Simulation summary

At the HSE06-D3(BJ)//r²SCAN+rVV10 level, the reaction SiCl3* → SiCl2* + Cl* (further dissociation; following Si2Cl6 → SiCl3* + SiCl3*; the grafted Si is bonded to one Ge of the surface; SiCl3 = trichlorosilyl) on bare Ge(100) with asymmetric dimers in a p(2×2) arrangement (1.28 nm² cell) (remark: not checked against measurements; the saddle may be that of another motion) shows an activation barrier of 1.18 eV and a reverse activation energy of 0.93 eV.
According to RPBE//rev-vdW-DF2, HCOOH* → HCOO* + H* on Ru(101̄5) at a DMPD precoverage of 1.2 nm⁻² (1.69 nm² cell, dmpd: 2,4-dimethylpentadienyl) (remark: not checked against measurements) has a ΔrE for separately adsorbed species of -1.37 eV.